Calculated properties

compound; symmetry; case; functional; remark; result
silicon carbide; P6₃mc; C_Si at a 90° Si-core Shockley partial on the (0001) basal plane, 4H polytype, Burgers vector 1/3⟨1-100⟩, line along ⟨11-20⟩, glide plane (0001), core structure: glide set, with the double-period reconstruction, one defect per 12.3 Å of line; HSE06 on r2SCAN geometries; the same calculation in r2SCAN missed its lab check in Si; defect–dislocation binding energy for q = 0, positive for attraction 1.39 eV
Si; Fd-3m; Ir on Si's site at the 90° Shockley partial, Burgers vector 1/6⟨112⟩, line along ⟨110⟩, glide plane (111), core structure: glide set, with the double-period reconstruction, one defect per 15.4 Å of line; HSE06 on r2SCAN geometries; the same calculation in r2SCAN missed its lab check; "dislocation binding energy for a Fermi level 0.09 eV above the valence band maximum, positive if attractive 0.16 eV; dislocation binding energy for a Fermi level 0.97 eV above the valence band maximum, positive if attractive 1.29 eV"
indium phosphide; F-43m; interstitial Li at the full screw dislocation core, Burgers vector 1/2⟨110⟩, line along ⟨110⟩, core structure: glide set, reconstructed with a double period, one defect per 16.7 Å of line; HSE06 on r2SCAN geometries; the same calculation in r2SCAN missed its lab check in Si; "dislocation binding energy for a Fermi level 0.55 eV above the valence band maximum, positive if attractive 0.26 eV; dislocation binding energy for a Fermi level 1.25 eV above the valence band maximum, positive if attractive 0.65 eV"